r²SCAN predicts that Hf2NbFe [P-3m1] has a volumetric mass density of 11.53 g/cc, a decomposition energy (negative if stable) of 59 meV/atom, an E_coh per atom of 5.99 eV atom⁻¹ and a D(E_F) of 0.82 per eV per atom. r2SCAN+U gives Cu2FeRh3O7 [P63/mmc] a calculated band gap E_g of 0.56 eV.